Computed values

ZnBe2Cd2Mg3S8 in P2
functional: r2SCAN
enthalpy of formation: -1.20 eV atom⁻¹

VMnO4 in Cmmm
functional: PBEsol
magnetization M: 0.55 μB per atom